With r²SCAN+rVV10 with HSE06 band edges, we obtain for an orthorhombic CaSO$_{4}$(100)/rhombohedral Sb$_{2}$Te$_{2}$Se(0001) stack a valence band offset (CaSO$_{4}$ relative to Sb$_{2}$Te$_{2}$Se) of -4.05 eV and a conduction band offset (CaSO$_{4}$ relative to Sb$_{2}$Te$_{2}$Se) of 3.97 eV.